Calculated properties

| formula | space group | functional | result |
|---|---|---|---|
| InV₂O₆ | #2 | r²SCAN+U | In 5s orbital occupancy per atom 0.5; band center ε_5s − E_VBM of occupied In states -6.55 eV; In 5p orbital occupancy per atom 0.6; band center ε_5p − E_VBM of occupied In states -5.12 eV; V 3d orbital occupancy per atom 2.9; band center ε_3d − E_VBM of occupied V states -4.57 eV |
| Y₂Rh₃Ir | #166 | r²SCAN | Y 4d orbital occupancy per atom 2.0; DOS-weighted average of E − E_F over occupied Y 4d states -2.68 eV; Rh 4d orbital occupancy per atom 8.3; DOS-weighted average of E − E_F over occupied Rh 4d states -2.65 eV; Ir 5d orbital occupancy per atom 8.0; DOS-weighted average of E − E_F over occupied Ir 5d states -2.86 eV |
| Sr₅Al₂Sn₇ | #12 | r²SCAN | Al 3p orbital occupancy per atom 2.4; DOS-weighted average of E − E_F over occupied Al 3p states -3.40 eV; Sn 5s orbital occupancy per atom 1.5; DOS-weighted average of E − E_F over occupied Sn 5s states -7.38 eV; Sn 5p orbital occupancy per atom 3.2; DOS-weighted average of E − E_F over occupied Sn 5p states -2.44 eV |
| FeTeSe | Pmn21 | r²SCAN | Se 4p orbital occupancy per atom 4.6; DOS-weighted average of E − E_F over occupied Se 4p states -3.81 eV |
| Pd₄GeSi | #62 | r²SCAN | Si 3p orbital occupancy per atom 2.7; DOS-weighted average of E − E_F over occupied Si 3p states -4.68 eV |
| KBa₂Al₂F₁₁ | #139 | r²SCAN | F 2p orbital occupancy per atom 5.7; band center ε_2p − E_VBM of occupied F states -1.30 eV |
| Rb₃PaSn₂Te₆ | #12 | r²SCAN+rVV10 | Rb 4p orbital occupancy per atom 6.0; band center ε_4p − E_VBM of occupied Rb states -11.51 eV; Pa 6d orbital occupancy per atom 2.9; Pa 5f orbital occupancy per atom 1.7; band center ε_5f − E_VBM of occupied Pa states -1.05 eV; Sn 5s orbital occupancy per atom 1.9 |
| Ba₄TiSb₄ | #137 | r²SCAN+rVV10 | Sb 5p orbital occupancy per atom 4.6; band center ε_5p − E_VBM of occupied Sb states -1.23 eV |